## amorphous gallium zinc oxide with an atomic Ga:Zn ratio of 5:1, O atom (bonded to 3 Ga; 3.38 Å from the defect) at an O vacancy holding one H (charge -1; as H on metal; the missing O was bonded to 3 Ga; nearest metals Ga at 1.6 Å, Ga at 1.8 Å, Ga at 2.1 Å, Ga at 3.4 Å and Ga at 3.4 Å)
r2SCAN meta-GGA results
remark: not checked against measurements; a learned potential made the glass; metals trap two of the electrons, and in HSE06 such forms are almost never as stable as charge +1; without the cell's charged background, about 0.2 eV higher per unit of positive charge; with the core hole its sign may differ
initial-state O 1s binding energy relative to the average for oxygen in the defect-free film: 0.17 eV
initial-state O 1s core-level binding energy shift relative to the same atom in the defect-free structure: -0.40 eV

## amorphous InGaZnO4, O atom (bonded to 2 In and 1 Zn; 2.13 Å from the defect) at interstitial H (charge +1; as a hydroxyl; nearest metals Zn at 2.2 Å, Ga at 2.4 Å, In at 2.7 Å, Ga at 2.8 Å and In at 2.9 Å)
r2SCAN meta-GGA results
remark: not checked against measurements; a learned potential made the glass; without the cell's charged background, about 0.2 eV higher per unit of positive charge; with the core hole its sign may differ
initial-state O 1s binding energy relative to the average for oxygen in the defect-free film: -0.95 eV
initial-state O 1s core-level binding energy shift relative to the same atom in the defect-free structure: 0.11 eV

## amorphous indium zinc oxide with an atomic In:Zn ratio of 1:1, O atom (bonded to 2 In and 2 Zn; 3.48 Å from the defect) at an O vacancy (charge +2; the missing O was bonded to 3 In and 1 Zn; nearest metals Zn at 2.1 Å, In at 2.2 Å, In at 2.5 Å, In at 2.7 Å and Zn at 3.4 Å)
r2SCAN meta-GGA results
remark: not checked against measurements; a learned potential made the glass; without the cell's charged background, about 0.2 eV higher per unit of positive charge; with the core hole its sign may differ
initial-state O 1s binding energy relative to the average for oxygen in the defect-free film: 0.21 eV
initial-state O 1s core-level binding energy shift relative to the same atom in the defect-free structure: 0.05 eV

## amorphous indium gallium oxide with an atomic In:Ga ratio of 1:1, O atom (bonded to 2 In and 1 Ga; 2.65 Å from the defect) at an O vacancy holding one H (charge -1; as H on metal; the missing O was bonded to 3 In and 1 Ga; nearest metals In at 2.0 Å, Ga at 2.1 Å, In at 2.2 Å, In at 2.4 Å and Ga at 3.2 Å)
r2SCAN meta-GGA results
remark: not checked against measurements; a learned potential made the glass; it may ionize in a larger cell; metals trap two of the electrons, and in HSE06 such forms are almost never as stable as charge +1; without the cell's charged background, about 0.2 eV higher per unit of positive charge; with the core hole its sign may differ
initial-state O 1s binding energy relative to the average for oxygen in the defect-free film: -0.23 eV
initial-state O 1s core-level binding energy shift relative to the same atom in the defect-free structure: -0.05 eV

## In-Ga-Zn oxide (amorphous, 10:1:1 metal atomic ratio), O atom (bonded to 3 In and 1 Zn; 3.27 Å from the defect) at an O vacancy holding two H (charge +2; as one H on metal and a hydroxyl; the missing O was bonded to 2 In, 1 Ga and 1 Zn; nearest metals In at 2.1 Å, Zn at 2.2 Å, In at 2.2 Å, Ga at 2.4 Å and Ga at 3.7 Å)
r2SCAN meta-GGA results
remark: not checked against measurements; a learned potential made the glass; without the cell's charged background, about 0.2 eV higher per unit of positive charge; with the core hole its sign may differ
initial-state O 1s binding energy relative to the average for oxygen in the defect-free film: 0.03 eV
initial-state O 1s core-level binding energy shift relative to the same atom in the defect-free structure: 0.01 eV

## amorphous In-Ga-Zn oxide (In:Ga:Zn = 2:2:1), O atom (bonded to 1 In, 1 Ga and 2 Zn; 2.82 Å from the defect) at interstitial H (charge +1; as a hydroxyl; nearest metals Zn at 2.3 Å, Zn at 2.5 Å, In at 2.7 Å, Ga at 2.9 Å and Ga at 3.0 Å)
r2SCAN meta-GGA results
remark: not checked against measurements; a learned potential made the glass; includes a lasting rearrangement of the glass; without the cell's charged background, about 0.2 eV higher per unit of positive charge; with the core hole its sign may differ
initial-state O 1s binding energy relative to the average for oxygen in the defect-free film: 0.74 eV
initial-state O 1s core-level binding energy shift relative to the same atom in the defect-free structure: 0.07 eV

## In-Ga-Zn oxide (amorphous, 5:1:6 metal atomic ratio), O atom (bonded to 1 In and 3 Zn; 3.01 Å from the defect) at an O vacancy holding one H (charge -1; as H on metal; the missing O was bonded to 1 In, 1 Ga and 1 Zn; nearest metals Ga at 1.6 Å, In at 2.2 Å, Zn at 2.9 Å, In at 3.3 Å and In at 3.5 Å)
r2SCAN meta-GGA results
remark: not checked against measurements; a learned potential made the glass; it may ionize in a larger cell; metals trap two of the electrons, and in HSE06 such forms are almost never as stable as charge +1; without the cell's charged background, about 0.2 eV higher per unit of positive charge; with the core hole its sign may differ
initial-state O 1s binding energy relative to the average for oxygen in the defect-free film: 0.24 eV
initial-state O 1s core-level binding energy shift relative to the same atom in the defect-free structure: -0.09 eV

## amorphous indium zinc oxide with an atomic In:Zn ratio of 2:1, O atom (bonded to 1 In and 2 Zn; 2.81 Å from the defect) at an O vacancy (charge +2; the missing O was bonded to 3 In and 1 Zn; nearest metals Zn at 1.9 Å, In at 2.3 Å, In at 2.6 Å, In at 2.7 Å and In at 3.2 Å)
r2SCAN meta-GGA results
remark: not checked against measurements; a learned potential made the glass; without the cell's charged background, about 0.2 eV higher per unit of positive charge; with the core hole its sign may differ
initial-state O 1s binding energy relative to the average for oxygen in the defect-free film: -0.22 eV
initial-state O 1s core-level binding energy shift relative to the same atom in the defect-free structure: 0.34 eV

## amorphous In-Ga-Zn oxide (In:Ga:Zn = 1:1:2), O atom (bonded to 2 In and 1 Ga; to 2 In, 1 Ga and 1 Zn without the defect; 3.43 Å from the defect) at an O vacancy (charge +2; the missing O was bonded to 2 In and 2 Zn; nearest metals Zn at 2.1 Å, In at 2.1 Å, In at 2.5 Å, Zn at 2.7 Å and Zn at 3.3 Å)
r2SCAN meta-GGA results
remark: not checked against measurements; a learned potential made the glass; without the cell's charged background, about 0.2 eV higher per unit of positive charge; with the core hole its sign may differ
initial-state O 1s binding energy relative to the average for oxygen in the defect-free film: 0.04 eV
initial-state O 1s core-level binding energy shift relative to the same atom in the defect-free structure: -0.15 eV

## In-Ga-Zn oxide (amorphous, 3:1:2 metal atomic ratio), O atom (bonded to 2 In and 1 Zn; 3.07 Å from the defect) at an O vacancy (charge 0; the missing O was bonded to 1 In and 3 Zn; nearest metals In at 1.7 Å, Zn at 2.0 Å, Zn at 2.3 Å, Zn at 2.5 Å and Zn at 3.4 Å)
r2SCAN meta-GGA results
remark: not checked against measurements; a learned potential made the glass; it may ionize in a larger cell; with the core hole its sign may differ
initial-state O 1s binding energy relative to the average for oxygen in the defect-free film: -0.03 eV
initial-state O 1s core-level binding energy shift relative to the same atom in the defect-free structure: -0.06 eV

## In-Ga-Zn oxide (amorphous, 4:2:3 metal atomic ratio), O atom (neighbours Ga at 1.86 Å (which has 4 O), Ga at 1.87 Å (4 O), In at 2.18 Å (6 O)), non-defective cell, melt-quench realization 3
r2SCAN meta-GGA results
remark: not checked against measurements; a learned potential made the glass
initial-state O 1s binding energy relative to the average for oxygen in the defect-free film: 0.18 eV

## In-Ga-Zn oxide (amorphous, 1:3:2 metal atomic ratio), O atom (bonded to 1 In, 2 Ga and 1 Zn; to 2 Ga and 1 Zn without the defect; 2.84 Å from the defect) at an O vacancy holding two H (charge +2; as one H on metal and a hydroxyl; the missing O was bonded to 2 Ga and 1 Zn; nearest metals Ga at 1.9 Å, Ga at 2.0 Å, Zn at 2.9 Å, Ga at 3.3 Å and Ga at 3.3 Å)
r2SCAN meta-GGA results
remark: not checked against measurements; a learned potential made the glass; without the cell's charged background, about 0.2 eV higher per unit of positive charge; with the core hole its sign may differ
initial-state O 1s binding energy relative to the average for oxygen in the defect-free film: 0.45 eV
initial-state O 1s core-level binding energy shift relative to the same atom in the defect-free structure: 0.61 eV

## In-Ga-Zn oxide (amorphous, 1:4:1 metal atomic ratio), O atom (bonded to 4 Ga; 2.88 Å from the defect) at an O vacancy holding one H (charge -1; as H on metal; the missing O was bonded to 3 Ga; nearest metals Ga at 1.8 Å, Ga at 2.2 Å, Ga at 2.4 Å, Ga at 2.8 Å and Zn at 3.2 Å)
r2SCAN meta-GGA results
remark: not checked against measurements; a learned potential made the glass; it may ionize in a larger cell; metals trap two of the electrons, and in HSE06 such forms are almost never as stable as charge +1; without the cell's charged background, about 0.2 eV higher per unit of positive charge; with the core hole its sign may differ
initial-state O 1s binding energy relative to the average for oxygen in the defect-free film: 0.32 eV
initial-state O 1s core-level binding energy shift relative to the same atom in the defect-free structure: -0.09 eV

## amorphous Ga2O3, O atom (bonded to 3 Ga; 2.68 Å from the defect) at an O vacancy holding two H (charge 0; as two H on metals; the missing O was bonded to 3 Ga; nearest metals Ga at 1.7 Å, Ga at 1.9 Å, Ga at 2.1 Å, Ga at 2.9 Å and Ga at 3.2 Å)
r2SCAN meta-GGA results
remark: not checked against measurements; a learned potential made the glass; with the core hole its sign may differ
initial-state O 1s binding energy relative to the average for oxygen in the defect-free film: -0.16 eV
initial-state O 1s core-level binding energy shift relative to the same atom in the defect-free structure: 0.00 eV

## In-Ga-Zn oxide (amorphous, 5:1:3 metal atomic ratio), O atom (bonded to 2 In and 2 Zn; to 1 In and 2 Zn without the defect; 3.45 Å from the defect) at an O vacancy (charge +2; the missing O was bonded to 1 Ga and 2 Zn; nearest metals Zn at 2.4 Å, Ga at 2.5 Å, Zn at 2.7 Å, Zn at 3.0 Å and Zn at 3.4 Å)
r2SCAN meta-GGA results
remark: not checked against measurements; a learned potential made the glass; includes a lasting rearrangement of the glass; without the cell's charged background, about 0.2 eV higher per unit of positive charge; with the core hole its sign may differ
initial-state O 1s binding energy relative to the average for oxygen in the defect-free film: -0.50 eV
initial-state O 1s core-level binding energy shift relative to the same atom in the defect-free structure: 0.08 eV

## amorphous gallium zinc oxide with an atomic Ga:Zn ratio of 1:1, O atom (bonded to 1 Ga and 3 Zn; 3.51 Å from the defect) at an O vacancy holding one H (charge -1; as H on metal; the missing O was bonded to 2 Ga and 1 Zn; nearest metals Ga at 1.9 Å, Zn at 1.9 Å, Ga at 2.4 Å, Zn at 3.2 Å and Ga at 3.3 Å)
r2SCAN meta-GGA results
remark: not checked against measurements; a learned potential made the glass; metals trap two of the electrons, and in HSE06 such forms are almost never as stable as charge +1; without the cell's charged background, about 0.2 eV higher per unit of positive charge; with the core hole its sign may differ
initial-state O 1s binding energy relative to the average for oxygen in the defect-free film: -0.21 eV
initial-state O 1s core-level binding energy shift relative to the same atom in the defect-free structure: -0.41 eV

## In-Ga-Zn oxide (amorphous, 3:2:1 metal atomic ratio), O atom (bonded to 1 In and 2 Ga; 2.60 Å from the defect) at interstitial H (charge -1; as a hydroxyl; nearest metals Zn at 2.3 Å, In at 2.5 Å, Ga at 2.6 Å, In at 2.8 Å and In at 3.4 Å)
r2SCAN meta-GGA results
remark: not checked against measurements; a learned potential made the glass; it may ionize in a larger cell; metals trap two of the electrons, and in HSE06 such forms are almost never as stable as charge +1; without the cell's charged background, about 0.2 eV higher per unit of positive charge; with the core hole its sign may differ
initial-state O 1s binding energy relative to the average for oxygen in the defect-free film: 0.33 eV
initial-state O 1s core-level binding energy shift relative to the same atom in the defect-free structure: -0.13 eV

## amorphous Ga-Zn oxide (Ga:Zn = 1:2), O atom (bonded to 2 Ga and 1 Zn; 2.28 Å from the defect) at an O vacancy (charge +2; the missing O was bonded to 2 Ga and 2 Zn; nearest metals Ga at 2.1 Å, Zn at 2.4 Å, Zn at 2.8 Å, Ga at 3.0 Å and Zn at 3.4 Å)
r2SCAN meta-GGA results
remark: not checked against measurements; a learned potential made the glass; includes a lasting rearrangement of the glass; without the cell's charged background, about 0.2 eV higher per unit of positive charge; with the core hole its sign may differ
initial-state O 1s binding energy relative to the average for oxygen in the defect-free film: 0.45 eV
initial-state O 1s core-level binding energy shift relative to the same atom in the defect-free structure: 0.15 eV

## In-Ga-Zn oxide (amorphous, 1:2:1 metal atomic ratio), O atom (neighbours Ga at 1.85 Å (which has 5 O), Zn at 1.91 Å (4 O), In at 2.13 Å (7 O)), non-defective cell, melt-quench realization 2
r2SCAN meta-GGA results
remark: not checked against measurements; a learned potential made the glass
initial-state O 1s binding energy relative to the average for oxygen in the defect-free film: -0.68 eV

## In-Ga-Zn oxide (amorphous, 2:1:2 metal atomic ratio), O atom (bonded to 2 In, 1 Ga and 1 Zn; 2.73 Å from the defect) at interstitial H (charge -1; as H on metal; nearest metals In at 1.8 Å, In at 2.0 Å, In at 3.0 Å, Ga at 3.0 Å and Zn at 3.2 Å)
r2SCAN meta-GGA results
remark: not checked against measurements; a learned potential made the glass; usually not the lowest form at this charge; without the cell's charged background, about 0.2 eV higher per unit of positive charge; with the core hole its sign may differ
initial-state O 1s binding energy relative to the average for oxygen in the defect-free film: 0.37 eV
initial-state O 1s core-level binding energy shift relative to the same atom in the defect-free structure: -0.15 eV

## amorphous In-Ga oxide (In:Ga = 1:2), O atom (bonded to 2 In and 1 Ga; 3.92 Å from the defect) at an O vacancy holding one H (charge +1; as H on metal; the missing O was bonded to 2 In and 2 Ga; nearest metals Ga at 1.8 Å, Ga at 2.2 Å, In at 2.3 Å, In at 2.7 Å and Ga at 3.5 Å)
r2SCAN meta-GGA results
remark: not checked against measurements; a learned potential made the glass; includes a lasting rearrangement of the glass; without the cell's charged background, about 0.2 eV higher per unit of positive charge; with the core hole its sign may differ
initial-state O 1s binding energy relative to the average for oxygen in the defect-free film: -0.11 eV
initial-state O 1s core-level binding energy shift relative to the same atom in the defect-free structure: -0.04 eV

## In-Ga-Zn oxide (amorphous, 3:1:1 metal atomic ratio), O atom (bonded to 2 In and 2 Ga; 3.04 Å from the defect) at interstitial H (charge +1; as a hydroxyl; nearest metals In at 2.6 Å, Zn at 2.7 Å, In at 2.7 Å, Ga at 2.7 Å and In at 2.8 Å)
r2SCAN meta-GGA results
remark: not checked against measurements; a learned potential made the glass; without the cell's charged background, about 0.2 eV higher per unit of positive charge; with the core hole its sign may differ
initial-state O 1s binding energy relative to the average for oxygen in the defect-free film: 0.31 eV
initial-state O 1s core-level binding energy shift relative to the same atom in the defect-free structure: 0.11 eV

## In-Ga-Zn oxide (amorphous, 4:1:1 metal atomic ratio), O atom (bonded to 1 In, 1 Ga and 2 Zn; 3.59 Å from the defect) at interstitial H (charge -1; as H on metal; nearest metals In at 1.8 Å, In at 2.5 Å, In at 2.9 Å, Zn at 3.3 Å and Zn at 3.5 Å)
r2SCAN meta-GGA results
remark: not checked against measurements; a learned potential made the glass; usually not the lowest form at this charge; includes a lasting rearrangement of the glass; without the cell's charged background, about 0.2 eV higher per unit of positive charge; with the core hole its sign may differ
initial-state O 1s binding energy relative to the average for oxygen in the defect-free film: -0.47 eV
initial-state O 1s core-level binding energy shift relative to the same atom in the defect-free structure: -0.35 eV

## In-Ga-Zn oxide (amorphous, 2:1:3 metal atomic ratio), O atom (bonded to 1 In, 1 Ga and 1 Zn; 2.83 Å from the defect) at an O vacancy (charge +2; the missing O was bonded to 2 In, 1 Ga and 1 Zn; nearest metals In at 2.4 Å, In at 2.5 Å, Zn at 2.6 Å, Ga at 2.8 Å and Zn at 2.9 Å)
r2SCAN meta-GGA results
remark: not checked against measurements; a learned potential made the glass; without the cell's charged background, about 0.2 eV higher per unit of positive charge; with the core hole its sign may differ
initial-state O 1s binding energy relative to the average for oxygen in the defect-free film: 0.15 eV
initial-state O 1s core-level binding energy shift relative to the same atom in the defect-free structure: 0.25 eV

## amorphous In2O3, O atom (bonded to 3 In; 3.05 Å from the defect) at an O vacancy (charge 0; the missing O was bonded to 4 In; nearest metals In at 1.6 Å, In at 2.1 Å, In at 2.1 Å and In at 2.7 Å)
r2SCAN meta-GGA results
remark: not checked against measurements; a learned potential made the glass; it may ionize in a larger cell; with the core hole its sign may differ
initial-state O 1s binding energy relative to the average for oxygen in the defect-free film: -0.28 eV
initial-state O 1s core-level binding energy shift relative to the same atom in the defect-free structure: -0.22 eV

## In-Ga-Zn oxide (amorphous, 1:3:6 metal atomic ratio), O atom (bonded to 1 In, 1 Ga and 2 Zn; 3.80 Å from the defect) at an O vacancy holding one H (charge -1; as H on metal; the missing O was bonded to 1 Ga and 2 Zn; nearest metals Ga at 1.5 Å, Zn at 1.7 Å, Zn at 1.8 Å, Zn at 2.7 Å and Ga at 3.3 Å)
r2SCAN meta-GGA results
remark: not checked against measurements; a learned potential made the glass; metals trap two of the electrons, and in HSE06 such forms are almost never as stable as charge +1; without the cell's charged background, about 0.2 eV higher per unit of positive charge; with the core hole its sign may differ
initial-state O 1s binding energy relative to the average for oxygen in the defect-free film: -0.11 eV
initial-state O 1s core-level binding energy shift relative to the same atom in the defect-free structure: -0.32 eV